Calculated properties

V3Zn (Pm-3n), in the unit cell of V3Au
functional: WC
electronic density of states near the Fermi level (within about 0.2 eV): 1.642 states/eV per atom
spin polarization around the Fermi energy: -1.42 %
maximum local spin moment: 0.346 μB

Ti6Ga2N (I4/mmm)
functional: DFT-PBEsol
electronic density of states near the Fermi level (within about 0.2 eV): 1.258 states/eV per atom
Voigt–Reuss–Hill shear modulus: 47.24 GPa
isotropic Young's modulus in the Voigt–Reuss–Hill (VRH) scheme: 128.2 GPa
elastic modulus C11: 241.0 GPa
elastic modulus C12: 73.55 GPa
elastic modulus C13: 138.3 GPa

Nb2W3Mo4 (P-3m1), under biaxial strain of -1% in the (0001) plane
functional: DFT-PBEsol
electronic density of states near the Fermi level (within about 0.2 eV): 0.475 states/eV per atom
energy relative to the unstrained structure: 3.874 meV atom⁻¹
average in-plane stress (σ_xx + σ_yy)/2 (tensile > 0): -4.253 GPa

MgYPdAu (F-43m)
functional: WC
electronic density of states near the Fermi level (within about 0.2 eV): 0.582 states/eV per atom
average Fermi velocity: 6.674 10⁵ m/s

Ta2Si (I4/mcm), under biaxial strain of +2.4% in the (110) plane
functional: DFT-r2SCAN
electronic density of states near the Fermi level (within about 0.2 eV): 0.518 states/eV per atom
energy relative to the unstrained structure: 23.60 meV atom⁻¹
average in-plane stress (σ_xx + σ_yy)/2 (tensile > 0): 9.383 GPa

ScZr4Tl (Cmmm)
functional: N12
electronic density of states near the Fermi level (within about 0.2 eV): 1.175 states/eV per atom

MgScCu2 (Fm-3m)
functional: DFT-PBEsol
electronic density of states near the Fermi level (within about 0.2 eV): 0.665 states/eV per atom
average Fermi velocity: 5.042 10⁵ m/s
Voigt–Reuss–Hill shear modulus: 41.04 GPa
isotropic Young's modulus in the Voigt–Reuss–Hill (VRH) scheme: 106.7 GPa
elastic modulus C11: 122.8 GPa
elastic modulus C12: 71.98 GPa

BaIrRhB2 (I-4m2)
functional: DFT-HSE06
electronic density of states near the Fermi level (within about 0.2 eV): 0.143 states/eV per atom
Voigt–Reuss–Hill shear modulus: 63.70 GPa
isotropic Young's modulus in the Voigt–Reuss–Hill (VRH) scheme: 158.8 GPa
elastic modulus C11: 294.7 GPa
elastic modulus C12: 96.89 GPa
elastic modulus C13: 29.07 GPa

LaNb2Ru3 (P4/mmm), +2.4% biaxial strain in the (100) plane, other dimensions held
functional: r2SCAN+SOC
electronic density of states near the Fermi level (within about 0.2 eV): 0.638 states/eV per atom
energy relative to the unstrained structure: 23.96 meV atom⁻¹
average in-plane stress (σ_xx + σ_yy)/2 (tensile > 0): 8.372 GPa

MnFe2Ru (I4/mmm)
functional: OFR2
electronic density of states near the Fermi level (within about 0.2 eV): 1.513 states/eV per atom
average Fermi velocity: 3.319 10⁵ m/s

Ta4Pt (R-3m)
functional: DFT-r2SCAN
electronic density of states near the Fermi level (within about 0.2 eV): 0.964 states/eV per atom

hcp Pt (P63/mmc)
functional: DFT-r2SCAN
remark: doubtful
electronic density of states near the Fermi level (within about 0.2 eV): 1.566 states/eV per atom

IrAu2 (I4/mmm)
functional: DFT-HSE06
electronic density of states near the Fermi level (within about 0.2 eV): 0.411 states/eV per atom
spin polarization around the Fermi energy: -26.98 %
maximum local spin moment: 1.181 μB

CoNi2 (I4/mmm)
functional: DFT-HSE06
electronic density of states near the Fermi level (within about 0.2 eV): 0.303 states/eV per atom
spin polarization around the Fermi energy: -37.31 %
maximum local spin moment: 2.067 μB

BaTiMnP2O (Pmmm)
functional: DFT-r2SCAN
electronic density of states near the Fermi level (within about 0.2 eV): 0.449 states/eV per atom
spin polarization around the Fermi energy: 3.11 %
maximum local spin moment: 3.490 μB

IrGe2 (Fm-3m), in the unit cell of IrSn2
functional: DFT (LDA)
electronic density of states near the Fermi level (within about 0.2 eV): 0.501 states/eV per atom
average Fermi velocity: 6.351 10⁵ m/s

SrRuGa (P4/nmm)
functional: DFT-PBEsol
electronic density of states near the Fermi level (within about 0.2 eV): 0.693 states/eV per atom
Voigt–Reuss–Hill shear modulus: 23.07 GPa
isotropic Young's modulus in the Voigt–Reuss–Hill (VRH) scheme: 58.89 GPa
elastic modulus C11: 110.4 GPa
elastic modulus C12: 57.42 GPa
elastic modulus C13: 20.73 GPa

TiTe2 (R-3m)
functional: optB86b-vdW
electronic density of states near the Fermi level (within about 0.2 eV): 0.507 states/eV per atom
average Fermi velocity: 4.156 10⁵ m/s

delta-AuSn, uniaxial [0001] strain of +1%
functional: GAM
electronic density of states near the Fermi level (within about 0.2 eV): 0.387 states/eV per atom
average Fermi velocity: 10.67 10⁵ m/s
energy relative to the unstrained structure: 0.536 meV atom⁻¹
uniaxial stress (+ tensile, − compressive): 0.640 GPa

SnSi3CGe3 (P3m1)
functional: PBEsol+SOC
electronic density of states near the Fermi level (within about 0.2 eV): 0.061 states/eV per atom

BaMoSbO6 (P312)
functional: PBEsol+U
electronic density of states near the Fermi level (within about 0.2 eV): 0.268 states/eV per atom

LuScAsTe (R3m)
functional: vdW-DF-C09
electronic density of states near the Fermi level (within about 0.2 eV): 0.486 states/eV per atom
average Fermi velocity: 3.892 10⁵ m/s

VCu2 (P6/mmm)
functional: DFT-HSE06
electronic density of states near the Fermi level (within about 0.2 eV): 0.213 states/eV per atom
average Fermi velocity: 5.337 10⁵ m/s

CaLaNi2Si4 (Amm2)
functional: DFT-HSE06
electronic density of states near the Fermi level (within about 0.2 eV): 0.312 states/eV per atom

V2PtS4Se2 (P3m1)
functional: PBEsol+SOC
electronic density of states near the Fermi level (within about 0.2 eV): 0.447 states/eV per atom
maximum local spin moment: 1.136 μB
magnitude of the largest atomic orbital magnetic moment: 0.019 μB

Ta2MoCO2 (Pm)
functional: DFT-r2SCAN
electronic density of states near the Fermi level (within about 0.2 eV): 0.476 states/eV per atom
direction-averaged Drude plasma frequency: 3.317 eV
product of resistivity and electron mean free path, averaged over directions: 15.75 10⁻¹⁶ Ω m²

La2AsO2 (I4/mmm)
functional: DFT-r2SCAN
electronic density of states near the Fermi level (within about 0.2 eV): 0.209 states/eV per atom
Voigt–Reuss–Hill shear modulus: 28.10 GPa
isotropic Young's modulus in the Voigt–Reuss–Hill (VRH) scheme: 74.16 GPa
elastic modulus C11: 125.3 GPa
elastic modulus C12: 56.50 GPa
elastic modulus C13: 36.40 GPa

Pt2Al3 (P-3m1)
functional: DFT-r2SCAN
electronic density of states near the Fermi level (within about 0.2 eV): 0.164 states/eV per atom
Voigt–Reuss–Hill shear modulus: 86.59 GPa
isotropic Young's modulus in the Voigt–Reuss–Hill (VRH) scheme: 222.2 GPa
elastic modulus C11: 274.3 GPa
elastic modulus C12: 117.2 GPa
elastic modulus C13: 109.0 GPa

Ca2Pt2Ga (Immm), in the unit cell of Ca2Pt2Sn
functional: TPSS
electronic density of states near the Fermi level (within about 0.2 eV): 0.457 states/eV per atom

HfGaAs (P4/nmm)
functional: mBEEF
electronic density of states near the Fermi level (within about 0.2 eV): 0.568 states/eV per atom

ScZnGaSi (Pmmm)
functional: DFT-HSE06
electronic density of states near the Fermi level (within about 0.2 eV): 0.343 states/eV per atom
average Fermi velocity: 7.046 10⁵ m/s

VCr2 (Fd-3m)
functional: AM05
electronic density of states near the Fermi level (within about 0.2 eV): 1.368 states/eV per atom